DFT results

With r2SCAN, we obtain for CsSc3Se6Th2 (R-3m) a mass density of 6.64 g/cm^3, an E_coh of 5.08 eV atom⁻¹ and an electronic density of states at the Fermi level N(EF) of 0.722 per eV per atom.
With r2SCAN, we obtain for Hf4N8NbSc2Zr (P4/mmm) a mass density of 9.98 g/cm^3, an E_coh of 7.16 eV atom⁻¹ and an electronic density of states at the Fermi level N(EF) of 0.313 per eV per atom.
Calculations on the (103) ordered In0.625Ga0.25Al0.125As surface (P-4) with r2SCAN yield a surface energy per unit area of 0.8 J m⁻².
With r2SCAN, we obtain for the (001) Ba4O10Sn3 surface (I4/mmm) a surface energy per unit area of 0.5 J m⁻².
Calculations on C2Mo3N2Zr4 (I4/mmm) with r2SCAN yield a shear modulus G of 140 GPa and a Young's modulus E of 352 GPa.
Calculations on NaAgMgZnGa2S6 (C2) with HSE06 yield a computed energy gap of 2.8 eV.
Calculations on the (10-10) surface of ScZn3As3 (P63mc) with r2SCAN yield an ionisation energy of 4.5 eV.
With DD-RSH-CAM with spin-orbit coupling, we obtain for Li2Hg3Cd6SnTe4Se8 (P-4) a computed energy gap of 1.4 eV.
With r²SCAN+rVV10, we obtain for AgCsRb (R3m) a mass density of 2.77 g/cm^3, an energy relative to competing phases of 168 meV per atom, an E_coh of 1.43 eV atom⁻¹ and an electronic density of states at the Fermi level N(EF) of 0.67 per eV per atom.
Calculations on N40Y17Zr20 (R3m) with PBEsol yield a bulk elastic modulus of 195 GPa.
With r²SCAN+rVV10, we obtain for As4Ge3Os3 (Im-3m) a V/N of 16 Å3/atom.
Experiment gives O2Ti (anatase, I41/amd) a band gap of 3.23 eV. With r2SCAN, we obtain for O2Ti (C2/m) a computed energy gap of 3.3 eV.
Calculations on CaSbTeY (P4/mmm) with r²SCAN+rVV10 yield an enthalpy of formation of -1.6 eV atom⁻¹.
With r²SCAN+rVV10, we obtain for Cd13Te16Tl2 (P-4m2) a V/N of 35 Å3/atom.
With HSE06, we obtain for O3PTl (P-421c) an enthalpy of formation of -1.9 eV atom⁻¹.
With r2SCAN, we obtain for CrGaO3 (C2/m) a bulk elastic modulus of 183 GPa.